Formula & Space group & Case & Method & Remark & Result \\
\hline
GdKTe$_{2}$ & R$\bar{3}$m & uniaxial strain ∥ [0001]: +0.8% & TASK & - & net magnetic moment 1.75 μB/atom \\
Ga2SbTe2Se2 & Cm & - & LAK & - & calculated band gap 0.00 eV \\
Ba$_{2}$SH$_{2}$ & P$\bar{3}$m1 & external pressure of 4.5 GPa & HSE06 & - & calculated band gap 3.00 eV \\
Al$_{6}$PAs$_{5}$ & C222 & -1.5% (001) biaxial strain & r2SCAN & - & longest distance from Al to its first shell of neighbours 2.445 Å; strain normal to the (001) plane 1.411 % \\
AuY & Cmcm & - & HSEsol & without LO-TO splitting & highest zone-center phonon frequency 160 cm-1 \\
MoSSe & P2$_{1}$/m & - & r2SCAN+rVV10 & - & volume 19.7 Å³/atom \\
AgCuMo$_{5}$Ti & Pmm2 & - & PBEsol & doubtful & electron-phonon coupling constant λ 1.646; electrons' mean free path at 300 K 1.014 nm \\
AgCu & P$\bar{3}$m1 & - & PBEsol & doubtful & mean Fermi velocity 11.30 10⁵ m/s \\
SrCo2CuO4 & P4/mmm & - & SevenNet-l3i5 (machine-learned potential) & doubtful: the cell and its end members may not have kept one structure & energy of mixing from SrCu3O4 and SrCo3O4 in the P4/mmm structure 41.42 meV/atom \\
Sn$_{3}$CaSrO$_{8}$ & Cm & - & r2SCAN & - & density 5.428 g/cm³; mean distance to the nearest neighbour 2.106 Å; lattice constant a 11.62 Å; lattice constant b 6.399 Å; lattice constant c 5.374 Å; β of the conventional cell 110.4 ° \\
MgGeN2 & P3m1 & -3% uniaxial strain along [0001] & PBEsol & - & volume 11.8 Å³/atom \\
Al$_{3}$P$_{2}$Sb & I$\bar{4}$m2 & +1% (001) biaxial strain & PBEsol on HSE06 bands with spin–orbit coupling & - & electron mobility at 300 K (mean over directions) 464.7 cm²/(V s); electron mobility at 300 K (in the strained plane, on average) 624.1 cm²/(V s); electron mobility at 300 K (normal to the strained plane) 145.8 cm²/(V s); hole mobility at 300 K (mean over directions) 503.4 cm²/(V s); hole mobility at 300 K (in the strained plane, on average) 621.5 cm²/(V s); hole mobility at 300 K (normal to the strained plane) 267.1 cm²/(V s) \\
AlSrN & P4/nmm & - & r2SCAN+SOC & - & density of states within about 0.2 eV of the Fermi level 0.174 states/eV per atom \\
Sn$_{3}$HfSSe$_{7}$ & P3m1 & - & rVV10 & - & lowest optical phonon at the zone centre (negative if imaginary) 14.81 cm⁻¹ \\
AlGa$_{3}$N$_{3}$Sb & Cm & -1.2% (001) biaxial strain & PET-OMat-S (machine-learned potential) & - & energy relative to the unstrained cell 2.157 meV/atom; mean in-plane stress, positive in tension -1.987 GPa \\
Al$_{2}$PbMn & I4/mmm & - & r2SCAN & - & net magnetic moment 0.94 μB/atom \\
CuNiRh & P4mm & - & AM05 & - & density of states within about 0.2 eV of the Fermi level 1.403 states/eV per atom; spin polarisation near the Fermi level -22.73 %; largest spin moment on one atom 0.615 μB \\
AgAu$_{4}$Hf & C2/m & - & SevenNet-0 (machine-learned potential) & without LO-TO splitting & highest zone-center phonon frequency 129 cm-1 \\
AlCuNiZr & F$\bar{4}$3m & - & PBEsol & - & density of states within about 0.2 eV of the Fermi level 0.441 states/eV per atom; mean Fermi velocity 3.764 10⁵ m/s; shear modulus (Hill average) 51.85 GPa; Young's modulus (Hill average) 139.8 GPa; elastic constant C11 205.9 GPa; elastic constant C12 127.8 GPa \\
Ta2Mo & Cmcm & - & r2SCAN & without LO-TO splitting & highest zone-center phonon frequency 225 cm-1 \\
Cd$_{2}$InTlF$_{4}$Cl$_{2}$ & I4mm & - & r2SCAN+rVV10 & - & bulk modulus 48 GPa \\
PbPdF$_{6}$ & R$\bar{3}$ & -2% (0001) biaxial strain & optB88-vdW & - & volume 15.1 Å³/atom \\
Mn$_{2}$LiNaCs$_{2}$Te$_{4}$ & C222 & - & PBEsol+SOC & not the ground state & net magnetic moment 1.00 μB/atom \\
Cu$_{2}$MgBa & R$\bar{3}$m & fixed BaMgAu$_{2}$ cell & BEEF-vdW & - & density of states within about 0.2 eV of the Fermi level 0.557 states/eV per atom; mean Fermi velocity 5.587 10⁵ m/s \\
Ga$_{5}$P$_{4}$As & I$\bar{4}$m2 & - & r2SCAN & - & lowest optical phonon at the zone centre (negative if imaginary) 73.53 cm⁻¹; mean lattice thermal conductivity at 300 K 45.51 W/(m K); lattice thermal conductivity across the c axis at 300 K 51.87 W/(m K); mean lattice thermal conductivity at 300 K with a single isotope of each element 47.59 W/(m K) \\
CaCd7O8 & P3m1 & - & SevenNet-l3i5 (machine-learned potential) & - & lowest optical phonon at the zone centre (negative if imaginary) 54.64 cm⁻¹ \\
Fe$_{2}$CrCSn & P4/mmm & uniaxial strain ∥ [001]: -3% & PET-OMat-S (machine-learned potential) & - & lowest optical phonon at the zone centre (negative if imaginary) 129.9 cm⁻¹ \\
ZnMgCdSSe$_{2}$ & Cc & uniaxial strain ∥ [010]: -0.75% & r2SCAN & - & volume 24.6 Å³/atom \\
AlGa$_{2}$TlAs$_{4}$ & I$\bar{4}$2m & - & PET-OMAD-S (machine-learned potential) & - & bulk modulus 59 GPa \\
SrMgSeTe & R3m & - & PBEsol & - & elastic constant C13 31.61 GPa; elastic constant C33 80.17 GPa; elastic constant C44 29.07 GPa; Poisson's ratio (Hill average) 0.277; longitudinal speed of sound in a polycrystal 4.077 km/s; transverse speed of sound in a polycrystal 2.265 km/s \\
ZnMg$_{2}$Cu$_{3}$Ir$_{6}$ & Cmm2 & - & PET-OMAD-S (machine-learned potential) & - & shear modulus (Hill average) 104.7 GPa; Young's modulus (Hill average) 261.8 GPa; highest zone-centre vibration of the computed cell 331.4 cm⁻¹; energy of mixing from Ir2CuZn and Ir2CuMg in the P4mm structure -9.840 meV/atom; Poisson's ratio (Hill average) 0.250; longitudinal speed of sound in a polycrystal 4.646 km/s \\
chalcopyrite zinc silicon nitride & - & (001) in-plane biaxial strain of +1%, no out-of-plane cell relaxation & LDA & - & calculated smallest direct gap 3.338 eV \\